First-principles data

r2SCAN with HSE06's shift gives a-Se66Si34 (remark: a learned potential made the glass) a refractive index at 1550 nm of 2.099.

r2SCAN with HSE06's shift gives a-As46Se36Sb18 (remark: a learned potential made the glass) a refractive index at 1550 nm of 3.612.

r2SCAN with HSE06's shift gives a-Te63Si32Se5 (remark: a learned potential made the glass) a refractive index at 1550 nm of 2.962.

r2SCAN with HSE06's shift predicts that a-Se54Ge46 (remark: a learned potential made the glass) has a refractive index at 1550 nm of 3.216.

r2SCAN with HSE06's shift predicts that a-Ge50Te38Sb12 (remark: a learned potential made the glass) has a refractive index at 1550 nm of 4.932.

r2SCAN with HSE06's shift predicts that amorphous As5Te81Se14 (remark: a learned potential made the glass) has a refractive index at 1550 nm of 4.628.

r2SCAN with HSE06's shift predicts that a-Te40Si34Ge26 (remark: a learned potential made the glass) has a refractive index at 1550 nm of 4.100.

r2SCAN with HSE06's shift gives a-S78Ge22 (remark: a learned potential made the glass) a refractive index at 1550 nm of 2.012.

r2SCAN with HSE06's shift predicts that amorphous Ge49S51 (remark: a learned potential made the glass) has a refractive index at 1550 nm of 3.155.

r2SCAN with HSE06's shift gives a-Te40Sb33Ge27 (remark: a learned potential made the glass) a refractive index at 1550 nm of 5.259.

r2SCAN with HSE06's shift gives a-Te54Si46 (remark: a learned potential made the glass) a refractive index at 1550 nm of 3.135.

r2SCAN with HSE06's shift gives a-Se50As30Sb15Ga5 (remark: a learned potential made the glass) a refractive index at 1550 nm of 3.132.

r2SCAN with HSE06's shift gives a-Se86Ge7S7 (remark: a learned potential made the glass) a refractive index at 1550 nm of 2.589.

r2SCAN with HSE06's shift gives a-Te47Se27Sb18As8 (remark: a learned potential made the glass) a refractive index at 1550 nm of 4.436.

r2SCAN with HSE06's shift predicts that a-Se40Ge37As23 (remark: a learned potential made the glass) has a refractive index at 1550 nm of 3.433.

r2SCAN with HSE06's shift predicts that a-Sb40Se34Te26 (remark: a learned potential made the glass) has a refractive index at 1550 nm of 3.990.

r2SCAN with HSE06's shift predicts that a-Te38Se32Sb30 (remark: a learned potential made the glass) has a refractive index at 1550 nm of 4.172.

r2SCAN with HSE06's shift predicts that amorphous Ge20Sb20Sn13S47 (remark: a learned potential made the glass) has a refractive index at 1550 nm of 3.493.

r2SCAN with HSE06's shift predicts that amorphous Sb59Se31Te10 (remark: a learned potential made the glass) has a refractive index at 1550 nm of 4.870.

r2SCAN with HSE06's shift gives a-Te46Ge40Sb14 (remark: a learned potential made the glass) a refractive index at 1550 nm of 5.051.

r2SCAN with HSE06's shift gives a-Te81Si19 (remark: a learned potential made the glass) a refractive index at 1550 nm of 3.700.

r2SCAN with HSE06's shift gives a-Se51Si26Ag23 (remark: a learned potential made the glass) a refractive index at 1550 nm of 2.670.

r2SCAN with HSE06's shift predicts that a-S79Sb9Ge6Se6 (remark: a learned potential made the glass) has a refractive index at 1550 nm of 2.316.

r2SCAN with HSE06's shift gives amorphous Ge31Sb16Se53 (remark: a learned potential made the glass) a refractive index at 1550 nm of 3.411.

r2SCAN with HSE06's shift predicts that a-Se49As38Ge13 (remark: a learned potential made the glass) has a refractive index at 1550 nm of 2.881.

r2SCAN with HSE06's shift predicts that a-S52Ge48 (remark: a learned potential made the glass) has a refractive index at 1550 nm of 3.034.

r2SCAN with HSE06's shift gives a-Ge50Se27Te23 (remark: a learned potential made the glass) a refractive index at 1550 nm of 4.284.

r2SCAN with HSE06's shift gives a-Te56Ge22S11Se11 (remark: a learned potential made the glass) a refractive index at 1550 nm of 3.748.

r2SCAN with HSE06's shift gives a-Ge44Se28Te28 (remark: a learned potential made the glass) a refractive index at 1550 nm of 4.043.

r2SCAN with HSE06's shift gives amorphous Ga17In6Te77 (remark: a learned potential made the glass) a refractive index at 1550 nm of 4.242.

r2SCAN with HSE06's shift predicts that a-Ge39Te34Sb27 (remark: a learned potential made the glass) has a refractive index at 1550 nm of 5.243.

r2SCAN with HSE06's shift predicts that a-S62Ge38 (remark: a learned potential made the glass) has a refractive index at 1550 nm of 2.286.